Simulation summary

1. HfTiSi2 (Cm): DFT (PBE) density of states within about 0.4 eV of the Fermi level 0.347 states/eV per atom
2. In₅GaTe₂Se₄ (Cm, monoclinic), two-dimensional structure, 1L: HSE06@PBE calculated band gap 1.74 eV
3. Ti3VO8 (C2/m), neutral O vacancy (site 1 of 3), 36-atom cell: DFT (PBE) (remark: doubtful) density of states within about 0.4 eV of the Fermi level 0.350 states/eV per atom, spin polarisation near the Fermi level 82.39 %
4. HfZrTi₄N₆ (P1̄, triclinic), neutral titanium vacancy (VTi) (site 1 of 2), 24-site supercell: r²SCAN+D3(BJ)-ATM density of states within about 0.4 eV of the Fermi level 0.335 states/eV per atom
5. γ-SnF2 (P41212), (001) surface, 10.3 Å film: DFT (PBE) electron affinity 2.50 eV
6. CSi3 (R3m), (11-20) surface, 9.9 Å film: DFT (PBEsol) mean distance to the nearest neighbour 2.000 Å, distance between the film's outermost nuclei 9.907 Å, shortest distance between two atoms 1.829 Å
7. ordered Sb₂Se₁.₅Te₁.₅(010) (C2/m, monoclinic), 8.3 Å slab: HSE06 hybrid DFT calculated band gap 1.47 eV [measured: bulk Sb2Se1.5Te1.5 (alloy): optical gap 0.09 eV (optical properties)]
8. NiTiCl₆ (R3, rhombohedral): rev-vdW-DF2 volume 22.1 Å³ per atom
9. ordered Zn₀.₅Hg₀.₅S₀.₅Te₀.₅(112̄0) (P3m1, trigonal), 8.6 Å slab: HSE06+D3(BJ) electron affinity 4.06 eV
10. K₂TaSbO₆ (P4/mmm, tetragonal), nitrogen on the oxygen site (NO) (next to 1 Sb and 1 Ta), doped with 8.33% nitrogen: TPSS net spin moment of the cell 1 μB, largest spin moment on one atom 0.504 μB
11. TaNbC2 (P4/mmm), (110) surface, 4.4 Å film: DFT (PBE) work function 3.32 eV
12. ordered Sn₀.₅Ge₀.₅Se₂ (I4̄, tetragonal), ε_biaxial = +1.5%, strain plane (001): HSE06 hybrid DFT calculated widest gap near the Fermi level 2.395 eV, calculated gap between filled and empty levels 2.395 eV
13. ordered In₀.₅Ga₀.₅As(112̄0) (P3m1, trigonal), 8.4 Å slab: DFT-LDA electron affinity 4.17 eV
14. Li2ZrMoO6 (R-3), (11-20) surface, 5.1 Å film: HSE06@PBE calculated smallest direct gap 5.328 eV
15. HfSnS₄, two-dimensional structure: DFT (PBEsol) density of states within about 0.4 eV of the Fermi level 0.081 states/eV per atom
16. SnPbGe₂Si₁₆ (Pm, monoclinic): MACE-MPA-0 (machine-learned potential) shear modulus (Hill average) 36.87 GPa, Young's modulus (Hill average) 94.96 GPa, highest zone-centre vibration of the computed cell 424.7 cm⁻¹, energy of mixing from SnGeSi8 and PbGeSi8 in the R3m structure 0.931 meV/atom